* Mg<sub>3</sub>Nb<sub>6</sub>O<sub>11</sub> (space group P-3m1, no. 164), p-type carriers: r²SCAN with spin–orbit coupling (remark: The undoped crystal's own electrons and holes change the coefficient by 10 μV/K or more up to 10¹⁹ per cm³ at 600 K and up to 10²⁰ at 900 K, and the second set's often at heavier doping and lower temperature too. Those values, of which some even have their sign reversed, hang on the gap, and on giving electrons and holes the same relaxation time. r2SCAN usually makes a gap too narrow. HSE06 gives these bands a gap of 1.20 eV) Seebeck coefficient at 300 K (doping 1e+18 per cm³) 608 μV/K, Seebeck coefficient at 300 K (doping 1e+19 per cm³) 412 μV/K, Seebeck coefficient at 300 K (doping 1e+20 per cm³) 230 μV/K, Seebeck coefficient at 300 K (doping 1e+21 per cm³) 96 μV/K
* MgTa<sub>2</sub>N<sub>4</sub> (space group Cmcm, no. 63): r²SCAN nearest neighbours (Ta–N) 1.97 Å, nearest neighbours (Mg–N) 2.15 Å